{"compound": "acetic acid adsorbed on GaN(10-10), with one NH2 on each top Ga and one H on each top N", "system": "not dissociated, surface concentration 1.01E14 cm-2", "method": "RPBE-D3//r2SCAN+rVV10", "remark": "not checked against measurements; at best metastable, as a reacted form is lower in r2SCAN+rVV10", "adsorption energy, defined as E(adsorbate/surface) − E(surface) − E(free adsorbate) [eV]": -0.72}
{"compound": "Al(N(CH3)2)3 adsorbed on Al-terminated RuAl(100) precovered with 5.0 Cl per nm²", "system": "1.61 nm² surface supercell", "method": "optB88-vdW//rev-vdW-DF2", "remark": "the same calculation in rev-vdW-DF2 missed its lab check on clean surfaces", "energy of adsorption (negative = exothermic) [eV]": -3.64}
{"compound": "(benzene)(1,3-cyclohexadiene)ruthenium adsorbed on bare Cu2O(111)", "system": "not dissociated, surface concentration 0.81E14 cm-2", "method": "rev-vdW-DF2//r2SCAN+rVV10", "remark": "not checked against measurements; partly dissociated, with a bond stretched by over 18%; the surface is metastable, as it has a lower form", "adsorption energy, defined as E(adsorbate/surface) − E(surface) − E(free adsorbate) [eV]": -1.63}
{"compound": "Zr(NEtMe)4 adsorbed on hydroxylated β-Ga2O3(010), with 5.8 terminal OH and 5.8 bridging OH per nm²", "system": "coverage 0.49 per nm², intact", "method": "HSE06-D3//r2SCAN+rVV10", "remark": "not checked against measurements; at best metastable, as a reacted form is lower in r2SCAN+rVV10", "adsorption energy, defined as E(adsorbate/surface) − E(surface) − E(free adsorbate) [eV]": -1.62}
{"compound": "hexafluorobutadiene adsorbed on chlorinated monoclinic HfO2(-111), with 2.3 terminal Cl and 6.9 bridging Cl per nm²", "system": "not dissociated, surface concentration 0.76E14 cm-2", "method": "HSE06-D3//r2SCAN+rVV10", "remark": "not checked against measurements", "adsorption energy, defined as E(adsorbate/surface) − E(surface) − E(free adsorbate) [eV]": -0.43}
{"compound": "Al(C2H5)2(acac) adsorbate on the aluminum-terminated NiAl (100) surface", "system": "acac: acetylacetonate", "method": "r2SCAN+rVV10//rev-vdW-DF2", "remark": "the same calculation in rev-vdW-DF2 missed its lab check", "energy of adsorption (negative = exothermic) [eV]": -3.56, "formation energy ΔE_f with respect to solid aluminum and gaseous CH4, H2O and H2 [eV]": 3.58}
{"compound": "(CH3)3CNH2 adsorbed on Ru(0001) in the presence of 1.3 preadsorbed ethylbenzene molecules per nm²", "system": "1.59 nm² cell, PhEt: ethylbenzene", "method": "r2SCAN+rVV10//rev-vdW-DF2", "remark": "the same calculation in rev-vdW-DF2 missed its lab check on clean surfaces", "energy of adsorption (negative = exothermic) [eV]": -1.37}
{"compound": "Si2Cl6/iPr-dad-covered CoSi2(111) (Si-terminated, 0.7 iPr-dad/nm²)", "system": "1.49 nm² cell, iPr-dad: 1,4-diisopropyl-1,4-diazabutadiene", "method": "r2SCAN+rVV10//rev-vdW-DF2", "remark": "the same calculation in rev-vdW-DF2 missed its lab check on clean surfaces", "energy of adsorption (negative = exothermic) [eV]": -0.70}
{"compound": "MoF6(ads) on Si-terminated t-MoSi2(112) (Cl precoverage = 6.5 nm⁻²)", "system": "1.24 nm² surface supercell", "method": "RPBE//rev-vdW-DF2", "remark": "the same calculation in rev-vdW-DF2 missed its lab check on clean surfaces; the surface itself rearranges; the layer rearranges into a higher form than its reference, and a lower one may exist; may include a further rebuilding of the surface", "energy of adsorption (negative = exothermic) [eV]": 0.16}
{"compound": "clean AlN(10-10) with adsorbed SiHCl3", "system": "not dissociated, surface concentration 1.08E14 cm-2", "method": "r2SCAN+rVV10", "remark": "not checked against measurements; partly dissociated, with a bond stretched by over 18%; at best metastable, as a reacted form is lower in r2SCAN+rVV10", "adsorption energy, defined as E(adsorbate/surface) − E(surface) − E(free adsorbate) [eV]": -3.03}
{"compound": "Ru(CO)4 adsorbed on Ru/Si-terminated CsCl-type RuSi(110) precovered with 4.1 CO per nm²", "system": "0.97 nm² surface supercell", "method": "rev-vdW-DF2", "remark": "this method missed its lab check on clean surfaces; it may split as it lands", "energy of adsorption (negative = exothermic) [eV]": -3.11, "weakening of adsorption relative to the clean surface (positive if weaker) [eV]": 0.23}
{"compound": "HI adsorbed on the MeCp-precovered Ir(111) surface (1.9 MeCp/nm²)", "system": "1.61 nm² surface supercell", "method": "optB88-vdW//rev-vdW-DF2", "remark": "the same calculation in rev-vdW-DF2 missed its lab check on clean surfaces", "energy of adsorption (negative = exothermic) [eV]": -0.52}
{"compound": "MoHCp(CO)3 adsorbed on Mo(110) precovered with 11.4 H per nm²", "system": "1.75 nm² surface supercell", "method": "optB88-vdW//rev-vdW-DF2", "remark": "the same calculation in rev-vdW-DF2 missed its lab check on clean surfaces; it may split as it lands", "energy of adsorption (negative = exothermic) [eV]": -4.24}
{"compound": "CO adsorbed on Si-terminated Mo3Si(110) precovered with 3.0 CO per nm²", "system": "1.35 nm² cell", "method": "optB88-vdW//rev-vdW-DF2", "remark": "the same calculation in rev-vdW-DF2 missed its lab check on clean surfaces", "energy of adsorption (negative = exothermic) [eV]": -1.63, "weakening of adsorption relative to the clean surface (positive if weaker) [eV]": 0.03}
{"compound": "SiH3Cl adsorbed on Si-terminated tetragonal WSi2(112) precovered with 12.1 F per nm²", "system": "1.24 nm² cell", "method": "rev-vdW-DF2", "remark": "this method missed its lab check on clean surfaces; the surface itself rearranges; an adsorbed state may be short-lived; the layer has a lower arrangement that the search missed; the search may have missed a lower arrangement of the layer; may include a further rebuilding of the surface", "energy of adsorption (negative = exothermic) [eV]": -0.33, "weakening of adsorption relative to the clean surface (positive if weaker) [eV]": 0.01}
{"compound": "TaCl5/H:4H-SiC(0001), with each top-layer Si bonded to a single H", "system": "not dissociated, surface concentration 1.02E14 cm-2", "method": "r2SCAN+rVV10", "remark": "not checked against measurements", "adsorption energy, defined as E(adsorbate/surface) − E(surface) − E(free adsorbate) [eV]": -0.34}
{"compound": "SiH3N(CH3)2 on the Ni/Si-terminated (111) surface of NiSi at an initial PF3 coverage of 2.6 nm⁻²", "system": "1.16 nm² surface supercell", "method": "optB88-vdW//rev-vdW-DF2", "remark": "the same calculation in rev-vdW-DF2 missed its lab check on clean surfaces; the layer rearranges into a higher form than its reference, and a lower one may exist; an adsorbed state may be short-lived", "energy of adsorption (negative = exothermic) [eV]": -1.19}
{"compound": "Co(CO)4 on the Co/Si-terminated (100) surface of CoSi at an initial N(CH3)2 coverage of 2.6 nm⁻²", "system": "1.17 nm² surface supercell", "method": "RPBE//rev-vdW-DF2", "remark": "the same calculation in rev-vdW-DF2 missed its lab check on clean surfaces; an adsorbed state may be short-lived; it may split as it lands", "energy of adsorption (negative = exothermic) [eV]": -1.03}
{"compound": "AlCl3 adsorbed on Al-terminated θ-CuAl2(001) precovered with 1.1 iPr-amd per nm²", "system": "1.83 nm² cell, iPr-amd: N,N'-diisopropylacetamidinate", "method": "RPBE//rev-vdW-DF2", "remark": "the same calculation in rev-vdW-DF2 missed its lab check on clean surfaces", "energy of adsorption (negative = exothermic) [eV]": -0.86}
{"compound": "ZnEt2 adsorbed on bare WC(0001), ending in W", "system": "not dissociated, surface concentration 1.14E14 cm-2", "method": "rev-vdW-DF2", "remark": "the same calculation in r2SCAN+rVV10 missed its lab check; at best metastable, as a reacted form is lower in r2SCAN+rVV10", "adsorption energy, defined as E(adsorbate/surface) − E(surface) − E(free adsorbate) [eV]": -1.63}
{"compound": "HNMe2 adsorbed on bare Ag(111)", "system": "coverage 0.87 per nm², intact", "method": "vdW-DF2", "remark": "the same calculation in r2SCAN+rVV10 missed its lab check", "adsorption energy, defined as E(adsorbate/surface) − E(surface) − E(free adsorbate) [eV]": -0.58}
{"compound": "Al(C2H5)3 on the Al/Ir-terminated (110) surface of IrAl at an initial PF3 coverage of 2.9 nm⁻²", "system": "1.02 nm² surface supercell", "method": "r2SCAN+rVV10//rev-vdW-DF2", "remark": "the same calculation in rev-vdW-DF2 missed its lab check on clean surfaces; a bond is so stretched that an adsorbate may be little more than its pieces; an adsorbed state may be short-lived; it may split as it lands", "energy of adsorption (negative = exothermic) [eV]": -1.70, "weakening of adsorption relative to the clean surface (positive if weaker) [eV]": 0.63}
{"compound": "AlH3(N(CH3)3) adsorbed on Al/Sc-terminated Al3Sc(111) precovered with 2.5 acac per nm²", "system": "2.03 nm² cell, acac: acetylacetonate", "method": "RPBE//rev-vdW-DF2", "remark": "the same calculation in rev-vdW-DF2 missed its lab check on clean surfaces; it may split as it lands", "energy of adsorption (negative = exothermic) [eV]": 0.58}
{"compound": "HBr on the Si-terminated (10-12) surface of NbSi2 precovered with 6.5 Br/nm²", "system": "1.53 nm² surface supercell", "method": "r2SCAN+rVV10//rev-vdW-DF2", "remark": "the same calculation in rev-vdW-DF2 missed its lab check on clean surfaces; the surface itself rearranges", "energy of adsorption (negative = exothermic) [eV]": -0.28, "weakening of adsorption relative to the clean surface (positive if weaker) [eV]": 0.00}